| Crystal | Space group | Method | Screening parameter μ [Å⁻¹] |
|---|---|---|---|
| AlGaIn2P4 | P-42c | a fit to the RPA's screening (on r2SCAN's bands) | 1.21 |
| ordered Mg0.5Zn0.5Te | I-42d | a fit to the RPA's screening (on r2SCAN's bands) | 1.13 |
| Cd3Cs2S4 | Ccce | a fit to the RPA's screening (on r2SCAN's bands) | 1.22 |
| Al2Zn5HgCu2Te10 | C2 | a fit to the RPA's screening (on r2SCAN's bands) | 1.16 |
| W12Te2Se11S11 | P31m | a fit to the RPA's screening (on r2SCAN's bands) | 1.33 |
| Ga2S3 | C2221 | a fit to the RPA's screening (on r2SCAN's bands) | 1.25 |
| NaLaHf2O6 | Pmn21 | a fit to the RPA's screening (on r2SCAN's bands) | 1.41 |
| Na2SeS | P-3m1 | a fit to the RPA's screening (on r2SCAN's bands) | 1.13 |
| Cd2I3 | P-3m1 | a fit to the RPA's screening (on r2SCAN's bands) | 1.17 |
| Ga2Cu2TeSe3 | C2 | a fit to the RPA's screening (on r2SCAN's bands) | 1.21 |
| Si2AsH4 | R-3 | a fit to the RPA's screening (on r2SCAN's bands) | 1.10 |
| Zn2InGaAl2Sn2N8 | Pc | a fit to the RPA's screening (on r2SCAN's bands) | 1.37 |